LDA on r2SCAN+rVV10 geometries run on zero-bias MIM junction of FE ZrO2(001) (Pca2_1) with Mo(110) on both sides, 8 cation planes thick, bcc Mo strained to fit the film, abrupt single-domain model, polarization counted from cubic fluorite, with 1/2 O removed and 1/2 N added for each outermost cation at its top interface (remark: not checked against measurements) finished: average electron barrier of the two contacts, poled up minus poled down = -0.28 eV, [E(P↑) − E(P↓)]/A = -0.19 J m⁻²
HSE06 on r2SCAN geometries run on amorphous In-Ga oxide (In:Ga = 2:1), In atom (bonded to 5 O; 3.81 Å from the defect) at interstitial H (charge +1; as a hydroxyl; nearest metals In at 2.6 Å, Ga at 2.6 Å, In at 2.7 Å, In at 2.8 Å and In at 3.5 Å) (remark: such values missed their lab check, which had only other elements; a learned potential made the glass) finished: ¹¹⁵In C_Q = -354 MHz
a collision-limit estimate on ωB97M(2)//PBE0-D3(BJ) run on gas-phase reaction LaCp2(NCO) → LaCp2 + NCO (remark: not checked against measurements) finished: upper-bound log10 k(p→∞) at 200 °C, with k in s⁻¹ = -38.4, upper-bound log10 k(p→∞) at 300 °C, with k in s⁻¹ = -28.4, upper-bound log10 k(p→∞) at 400 °C, with k in s⁻¹ = -21.4
PBEsol on r2SCAN+rVV10 geometries run on free-standing Hf0.5Zr0.5O2 slab (parent phase: tetragonal P42/nmc, orientation: (100), cation layers: 8), Miller indices w.r.t. a = 3.6, b = 3.6, c = 5.2 Å, alternating Hf/Zr planes, 1×(3O→2N) per face, 37 Å² cell (remark: not checked against measurements; it may have no barrier to the lower form; only metastable) finished: γ_surf (mean of both faces, relative to the crystal and free NH3 and H2O at 0 K) = 3.2 J m⁻², ΔE vs. bulk m-phase (P21/c) and free NH3 and H2O at 0 K = 1044.7 meV per cation, abs. face-to-face vacuum-level offset = 0.24 eV
optB86b-vdW on r2SCAN geometries run on ruthenium monoaluminide (RuAl) (space group Pm-3m, no. 221), Bi on the Ru site (Bi_Ru) (remark: not checked against measurements; may not be converged with the cell's size) finished: solution energy of Bi relative to bulk Bi and bulk Ru = 2.64 eV
RPBE//r2SCAN+rVV10 run on amorphous-phase HfOF2, reaction Hf(PMe3)* + PMe3(g) → Hf(PMe3)2* at a top Hf atom (originally bonded to 6 F), 1.39 nm² surface cell (remark: not checked against measurements; a state may be metastable; one site of one small amorphous model) finished: reaction energy of the ligand's uptake = 0.66 eV
CCSD(T)//ωB97X-D3(BJ) run on Pt(CH3)2(CO)2 + HBr → Pt(CH3)Br(CO)2 + CH4 (gas-phase protonolysis) (remark: the same calculation in ωB97M-V missed its lab check on transition metals' reaction enthalpies) finished: molar reaction enthalpy Δ_rH at T = 298 K = -118.1 kJ mol⁻¹
r2SCAN+rVV10 run on a shorted capacitor of wurtzite Al0.86Sc0.14N (0001) between Rh(111) electrodes, 8 cation planes thick, ordered alloy with zigzag chains of the rarer cation, fcc Rh strained to fit the film, abrupt single-domain model, at the interface that the polarization points away from (remark: not checked against measurements) finished: interfacial separation (outermost film cations to first electrode plane) = 2.52 angstrom, rumpling of the electrode's first atomic plane = 0.21 angstrom, net charge of the nearer electrode half by Bader partitioning, normalised to interface area = 1.82 e/nm², mean Bader charge q_Bader of the film's outermost N = -1.95 e, maximum protrusion of film nitrogen beyond the film's outermost cations = 0.72 angstrom